P-3m1 MgBe2N2 (0001)/P6_3/mmc WSe2 (0001) by r2SCAN+rVV10 → W_sep 0.40 J m-2, closest atomic contact across the interface 3.12 Å, interface dipole 0.00 eV
P4/mmm CoPt (001)/P6_3/mmc PtSn (10-10) by r2SCAN+rVV10 → W_sep 2.74 J m-2, closest atomic contact across the interface 2.61 Å, contact potential Vc 0.73 eV